Formula  Symmetry  System  Theory  Result
CoPO4  I-4  -  DFT (r2SCAN)  ρ_calc 2.79 g/cm3; energy above the convex hull of competing phases 40 meV/atom; cohesion energy 5.09 eV atom⁻¹
YMnAl intermetallic  R-3m  -  DFT (r2SCAN)  ρ_calc 4.67 g/cm3; cohesion energy 3.99 eV atom⁻¹; DOS at the Fermi level 0.718 per eV per atom
RbTaN2  R-3m  -  DFT (r2SCAN)  formation energy -0.91 eV atom⁻¹
lanthanum magnesium ruthenium oxide (LaMg2RuO6)  P21  -  DFT (r2SCAN)  V/N 11.4 Å3/atom
strontium zirconium oxide (SrZrO3)  Imma  -  r²SCAN+U  magnetic moment per atom 0.00 Bohr magnetons per atom
NaAs2F7  Pmmn  -  r²SCAN+rVV10  ρ_calc 3.72 g/cm3; energy above the convex hull of competing phases 34 meV/atom; cohesion energy 3.76 eV atom⁻¹
Fe3Co4Be  Im-3m  -  DFT (PBE)  calculated energy gap 0.00 eV
Co5H  P-1  transition: Curie  PBE force theorem, mean field  Curie temperature TC in the mean-field approximation (force theorem) 1539 K
LuScNi4 intermetallic  F-43m  -  DFT (r2SCAN)  V/N 13.8 Å3/atom
Ni11Ga9  P4/m  -  DFT (r2SCAN)  magnetic moment per atom 0.00 Bohr magnetons per atom
sodium lead tin oxide (Na2PbSnO4)  P2/c  -  DFT (r2SCAN)  calculated energy gap 2.23 eV
Na3Fe4O8  C2  -  DFT (r2SCAN)  V/N 14.1 Å3/atom